First-principles data

With PBEsol+DMFT, we obtain for MoSe2 (molybdenum diselenide) (space group Pa-3) a long-time d-shell moment in the paramagnet (maximum over sites) of 1.666 Bohr magnetons and a largest instantaneous d-shell magnetic moment of 2.310 Bohr magnetons.
With HSE06, we obtain for monoclinic WO3 (space group P21/c) (+1.5% shear strain between [010] and [001]) a harmonic average of the effective mass of holes over crystal directions of 1.602 m_e and a strain energy per atom of 2.470 meV/atom.
With r2SCAN, we obtain for Ti3SbO2 (space group P-3m1) (at 3 GPa) a DOS within ~0.2 eV of EF of 0.778 states/eV per atom.
Calculations on Ba2Pt3CuSn4 (space group P-4m2) (ε_[001] = +4.5%, uniaxial) with PBEsol yield a mean atomic volume of 23.7 Å³/atom.
Calculations on Ba4Au2BiP (space group Pmmm) with TASK (remark: doubtful) yield a harmonic average of the effective mass of holes over crystal directions of 0.175 m_e.
Calculations on SiH2Br2 (space group C2/c) with r²SCAN+D3(BJ)-ATM yield a mean atomic volume of 22.5 Å³/atom.
Calculations on Lu3Ru2Al (space group P4/mmm) (-3.6% biaxial strain in the (001) plane) with r2SCAN yield an out-of-plane strain ε⊥ for the (001) orientation of 4.292 %.
With r2SCAN, we obtain for Mg2PdAl (space group P4/mmm) a mean atomic volume of 16.8 Å³/atom.
With HLE17, we obtain for Ag2SnSe3 (space group Cmc21) ((001)-plane biaxial strain: -4.5%, cell clamped out of plane) a calculated minimum vertical band gap of 0.531 eV.
With PBEsol, we obtain for Co2Ru4Ni6Cu3 (space group C2/m) (ε_[010] = -0.75%, uniaxial) a longest Co–X distance (X = first-shell neighbor) of 2.565 Å and an average transverse strain of 0.234 %.
Calculations on BaCu2Si (space group P63/mmc) with PET-OMAD-S (machine-learned potential) yield a wavenumber of the lowest-lying optical phonon at the Brillouin zone centre (negative if imaginary) of 32.08 cm^-1.
With PBEsol, we obtain for Ba2FeTaO6 (space group P4/mmm) (P4/mmm order with 67% unlike pairs) (remark: not the ground state) a ΔHf of -2.62 eV atom⁻¹.
With HSE06, we obtain for Tl2WBr6 (space group Fm-3m) a DOS within ~0.2 eV of EF of 1.057 states/eV per atom.
With r2SCAN, we obtain for Ti3FeCu (space group Fmmm) a ΔHf of 0.00 eV atom⁻¹.
Calculations on PbAu2SiSe4 (space group I222) with r2SCAN yield an average electron effective mass of 0.45 m_e.
With r²SCANh, we obtain for Sr3Ca5Ni2S12 (space group R32) a calculated minimum vertical band gap of 1.036 eV.
Calculations on CrNiSn (space group F-43m) with PBEsol (remark: not the ground state) yield a bulk modulus K of 118 GPa.
With rev-vdW-DF2, we obtain for GeBi2Sb2Te7 (space group P-3m1) (-2.25% uniaxial strain along [11-20], other dimensions held) (remark: doubtful: the gap is so narrow that the bands may be crossed or inverted) a calculated bandgap of 0.14 eV.
Calculations on NaMgScI6 (space group P312) with AM05 (remark: doubtful: it includes the strain energy of another functional's geometry) yield a ΔHf of -1.39 eV atom⁻¹.
Calculations on InGaSe2 (space group Fd-3m) with rSCAN (remark: doubtful: it includes the strain energy of another functional's geometry) yield a ΔE relative to the P4/mmm configuration of -16.02 meV/atom.
Calculations on KBiSSe (space group R3m) (R3m order with 33% unlike pairs) with r2SCAN yield a mean atomic volume of 28.9 Å³/atom.
With PBEsol, we obtain for Tl2MgBr2Cl2 (space group I4/mmm) a mean atomic volume of 28.3 Å³/atom.
Calculations on AsSBr (space group P-1) with HSE06+D3(BJ) (remark: doubtful: the cells may differ in a second way, such as a distortion that only some of them made, so their differences needn't come from the stated change) yield a calculated bandgap of 1.83 eV. In experiments on AsSBr (phase not stated), the optical gap is 2.67 eV (absorption edge).
Calculations on Ti4MoRh3 (space group P4/mmm) with PET-OMat-S (machine-learned potential) yield an isotropic shear modulus μ (Hill approximation) of 32.92 GPa, an isotropic Young's modulus in the Voigt–Reuss–Hill (VRH) scheme of 93.00 GPa, an elastic constant C11 of 204.3 GPa, an elastic constant C12 of 196.7 GPa, an elastic constant C13 of 122.0 GPa and an elastic constant C33 of 307.4 GPa.
With PBEsol, we obtain for Rh4GaGe3 (space group R3) a DOS within ~0.2 eV of EF of 0.608 states/eV per atom.
Calculations on Pb3Ge2Sn (space group I-4m2) (biaxial ε∥ = -2.25%, (001) plane) with HSE06 yield a calculated bandgap of 0.00 eV.
With HSE12, we obtain for LaSb (lanthanum antimonide) (space group F-43m) a calculated minimum vertical band gap of 2.039 eV.
Calculations on Ca3RuFe2O9 (space group P4/mmm) with PBEsol yield a mean atomic volume of 10.8 Å³/atom.
With MACE-MPA-0 (machine-learned potential), we obtain for Pt5Rh3 (space group R-3m) a mean atomic volume of 15.1 Å³/atom.
With PBEsol+D3, we obtain for BeCu2SiTeSe3 (space group P1) (P1 order with 50% unlike pairs) (remark: doubtful: it includes the strain energy of another functional's geometry) a relative energy vs. the P1 ordering with 67% heteroatomic pairs of 110.0 meV/atom.
With r2SCAN, we obtain for Ru4RhNi (space group P3m1) (at 7.5 GPa) a (V − V0)/V0 of -2.302 %.
Calculations on TlHF2 (space group R-3m) with HSE06 yield a calculated bandgap of 5.04 eV.